First-principles data

Formula; Space group; Method; Remark; Energy relative to the composition-weighted average of Mg4OF6 and Ca4OF6 in their P42/nmc forms [meV per atom]
orthorhombic Mg2Ca2OF6; Pmmn; HSE06; doubtful: it includes the strain energy of another functional's geometry; 40.89